DFT results

one-shot HSE06 on r2SCAN+rVV10 orbitals and geometries gives a free-standing (011) film of 10 cation layers cut from polar orthorhombic (Pca21) HfO2 (polar axis c, bare) (remark: this method missed its lab check; it may have no barrier to the lower form; only metastable; the k-mesh can miss a band edge) an ionisation energy (from the bulk band edge, polarization's positive face) of 5.72 eV and an ionisation energy (from the bulk band edge, polarization's negative face) of 8.65 eV. transition-state theory on HSE06-D3(BJ)//r2SCAN+rVV10 predicts that the reaction Si-H* + HfCl4 → Si-HfCl3* + HCl on Si(100)-(2×1):H with one H per dimer atom (cell footprint 1.18 nm², gas pressure set to 10 Pa) (remark: r2SCAN+rVV10 missed its lab check on sticking probabilities; with estimated vibrations) has a log10 of the net rate per site in s⁻¹, ignoring competing reactions (150 °C) of -12.3, a log10 of the net rate per site in s⁻¹, ignoring competing reactions (250 °C) of -10.0, a log10 of the net rate per site in s⁻¹, ignoring competing reactions (350 °C) of -8.5 and a log10 of the net rate per site in s⁻¹, ignoring competing reactions (450 °C) of -7.3. rev-vdW-DF2 gives CH3CHCH2* → CH3CHCH* + H* on W(110) (remark: not checked against measurements) a reaction energy (each species adsorbed separately) of -0.68 eV. r2SCAN+rVV10 gives the tetragonal polymorph of ZrO2 (P42/nmc) with 12.5% of its cation sites taken by Lu and 12.5% by Ta (relaxed lattice parameters and positions (zero stress), one Zr24Lu4Ta4O64 SQS, no configurational averaging) a mean Bader charge of Lu of 2.24 e, a mean Bader charge of Zr of 2.70 e, a mean Bader charge of Ta of 3.00 e and a mean Bader charge of O of -1.34 e.